At the r2SCAN level, MgO (magnesium oxide) [Fm-3m] (sheared along [100] on (001), cell otherwise free to relax) shows a length of the most stretched Mg–O bond at 0% shear strain of 2.098 Å, a length of the most stretched Mg–O bond at 1.4% shear strain of 2.098 Å, a length of the most stretched Mg–O bond at 3.5% shear strain of 2.101 Å, a length of the most stretched Mg–O bond at 7% shear strain of 2.111 Å, a length of the most stretched Mg–O bond at 10.5% shear strain of 2.129 Å and a length of the most stretched Mg–O bond at 14% shear strain of 2.157 Å.